Calculated properties

DFT (r2SCAN) gives the (001) surface of U2CoGe2 (C2/m) a surface energy of 1.1 J/m².

r²SCAN+rVV10 predicts that the (0 1 3) surface of orthorhombic ThNi₃B (Imma, #74) (nonmagnetic calculation) has a surface energy of 2.1 J/m².

DFT (r2SCAN) predicts that the (2 0 1) surface of cubic SrPdSi (P2₁3, #198) has a surface energy of 1.1 J/m².

DFT (r2SCAN) gives the (130) surface of Hf3AsN (Cmcm) a surface energy of 1.4 J/m².